tetragonal NbTi₅Te₂ (P4̄m2), spin-orbit: if heavy
functional: derived from Eliashberg theory (on r²SCAN's linear response, with PBEsol's spin-orbit correction)
depairing current density without defects: 87 MA/cm²

hexagonal Ba₃AsN (P6₃/mmc), temperature: 600, bands: hse06, doping: 19
functional: Boltzmann transport with scattering in proportion to the density of states (r²SCAN's bands fitted to HSE06's, with spin-orbit coupling)
Seebeck coefficient with 10¹⁹ electrons per cm³ at 600 K, with scattering in proportion to the density of states: -275 μV/K
Seebeck coefficient with 10¹⁹ holes per cm³ at 600 K, with scattering in proportion to the density of states: 189 μV/K

scacchite (manganese chloride) (R3̄m), temperature: 300
functional: r²SCAN+U+rVV10
remark: without scattering by spins
lattice thermal conductivity in its best direction at 300 K by the Boltzmann equation in r2SCAN+U: 5.64 W/(m K)
mean lattice thermal conductivity with one isotope of each element at 300 K by the Boltzmann equation in r2SCAN+U: 4.14 W/(m K)
lattice thermal conductivity along a at 300 K by the Boltzmann equation in r2SCAN+U: 5.64 W/(m K)
lattice thermal conductivity along b at 300 K by the Boltzmann equation in r2SCAN+U: 5.64 W/(m K)
lattice thermal conductivity along c at 300 K by the Boltzmann equation in r2SCAN+U: 1.09 W/(m K)

cubic Be₄PdMg (F4̄3m)
functional: DFT-r2SCAN
bulk modulus: 128 GPa

orthorhombic CdAu₆Y₂ (Fmmm)
functional: DFT-r2SCAN
density: 13.47 g/cm³
energy above competing phases: 31 meV/atom
cohesive energy: 3.96 eV/atom
states at Fermi level: 0.37 per eV per atom

tetragonal Au₁₆Mg₄La₆Ca₉Li₁₀Te₁₅ (P4/mmm), wavelength: 633, thickness: 10
functional: DFT-r2SCAN
yellowness b*: 34
chroma C*: 35
share of sunlight that a flat surface absorbs: 48 %
transmittance of daylight through a film 10 nm thick: 61 %
width of the hyperbolic range of photon energy: 0.04 eV
contrast of the reflectance between polarisations at 633 nm: 32 points

orthorhombic tin(II) telluride (Pnma)
functional: r²SCAN+rVV10
density: 6.35 g/cm³
energy above competing phases: 13 meV/atom
cohesive energy: 3.26 eV/atom
experiment: SnTe (Fm-3m): density = 6.478 g/cm³, cohesive energy = 568 kJ/mol (heats of formation)

CaTiAu2Sn2 (I-42d), (112) surface
functional: DFT-r2SCAN
remark: may be polar
surface energy: 1.1 J/m2

La6NiIn2 (Fm-3m)
functional: DFT-r2SCAN
density: 6.46 g/cm³
energy above competing phases: 63 meV/atom
cohesive energy: 4.03 eV/atom
states at Fermi level: 1.01 per eV per atom

orthorhombic V₃AlO₆F₂ (Pmm2)
functional: DFT-HSE06
remark: the magnetic order is undecided
net magnetic moment: 0.3 μB/atom

Heusler SnZrCo₂ (Fm3̄m)
functional: DFT-r2SCAN
density: 8.87 g/cm³
energy above competing phases: -39 meV/atom
cohesive energy: 5.00 eV/atom
states at Fermi level: 0.19 per eV per atom
experiment: density = 8.99 g/cm³ (AlCu2Mn type, X-ray density)

cubic Sn₄Ag₆PdSi₆As₁₂ (I4̄3m)
functional: DFT-r2SCAN
volume: 23 Å³/atom

hexagonal technetium(0001) surface (P6₃/mmc)
functional: DFT-r2SCAN
surface energy: 2.5 J/m2

tetragonal Ag₄Mg (I4/m)
functional: DFT-r2SCAN
phonon-limited resistivity at 300 K along the best direction: 2.86 μΩ cm
ratio of the highest to the lowest resistivity by direction: 1.06
phonon-limited resistivity at 77 K by Ziman's formula in r2SCAN: 0.55 μΩ cm
rise of the phonon-limited resistivity with temperature at 300 K in r2SCAN: 0.351 % per K
Drude lifetime of the electrons at 300 K in r2SCAN: 22.6 fs
plasma energy in r2SCAN: 8.62 eV

Ag2MgTe2 (P-3m1)
functional: r²SCAN+rVV10
formation energy: -0.4 eV/atom

orthorhombic CaNaBrCl₄ (Pnma)
functional: HSEsol
formation energy: -1.6 eV/atom